We ran DFT-HSE06 on a Hg-for-Si substitution (HgSi) in 4H-silicon carbide (P6$_3$mc) (4H polytype, charge +1, spin 3/2, on the hexagonal site of Si, about C3v symmetry, nucleus: Si with 4 C at 1.86 to 1.88 Å, 1.86 Å from the atom with the most spin, mean of 3 alike, the higher in isotropic coupling's size of 2 such) (remark: the isotropic part lacks core polarization) and found that its ²⁹Si a$_{iso}$ is 6.53 MHz and its silicon-29 dipolar hyperfine coupling constant (A∥ − A$_{iso}$)/2 is -0.35 MHz.